Simulation summary

Zn3HgTe4 (space group P-43m), at 2 GPa by DFT (PBEsol) → volume 28.4 Å³ per atom
orthorhombic FeCoTe₂ (iron cobalt telluride) (space group Imm2, #44), biaxially strained by +2.4% in the (001) plane by PET-OMat-S (machine-learned potential) → volume 18.9 Å³ per atom
monoclinic PtPd₃Ge₄ (platinum palladium germanide) (space group Pm, #6), biaxially strained by -2% in the (001) plane by MACE-MPA-0 (machine-learned potential) → volume 16.3 Å³ per atom
hexagonal TaInS₂ (tantalum indium sulfide) (space group P6̄m2, #187) by DFT (PBEsol) → volume 20.2 Å³ per atom
tetragonal NbMoO₅ (niobium molybdenum oxide) (space group I4mm, #107) by DFT (PBEsol) → volume 18.0 Å³ per atom
orthorhombic SrZrNi₂Ga₂ intermetallic (space group Imm2, #44), pressure: 0.5 GPa by DFT (PBE) → volume 19.1 Å³ per atom
orthorhombic Sn₄CSi₃ (space group Pmm2, #25) by PET-OMat-S (machine-learned potential) → volume 24.7 Å³ per atom
orthorhombic HfTiN (hafnium titanium nitride) (space group Pmn2₁, #31), -1.6% [010] uniaxial strain by DFT (PBE) → volume 14.0 Å³ per atom